{"compound": "W10Ge10Si9(001) slab", "space_group": "P-4", "system": "slab: large", "method": "r²SCAN", "E_ad of H using r²SCAN [eV]": -0.35, "E_ad of Cl using r²SCAN [eV]": -0.98, "r²SCAN adsorption energy difference ΔE_H* − ΔE_Cl* [eV]": 0.63}